{"compound": "monoclinic PdNiTe4", "space_group": "No. 10", "method": "PBE+D3(BJ)", "unit-cell edge length a [angstrom]": 5.074, "b [angstrom]": 3.929, "cell parameter along the c axis [angstrom]": 6.867, "density [g/cm³]": 8.193, "mean nearest-neighbour (NN) spacing [angstrom]": 2.606, "β angle of the conventional unit cell [°]": 90.34}
{"compound": "hexagonal La2O3", "space_group": "P-3m1", "system": "+3% biaxial strain in the (0001) plane", "method": "GGA-PBEsol", "unit-cell edge length a [angstrom]": 4.022, "cell parameter along the c axis [angstrom]": 5.797, "density [g/cm³]": 6.663, "mean nearest-neighbour (NN) spacing [angstrom]": 2.439, "distance from oxygen to the closest atom in its first coordination shell [angstrom]": 2.370, "largest O–ligand distance in the first coordination shell [angstrom]": 2.717, "lab value": "unstrained La2O3 (D5_2 type, P-3m1): a = 3.94, c = 6.14 Å; unstrained La2O3 (hexagonal, P-3m1): density = 6.51 g/cm³ (X-ray)"}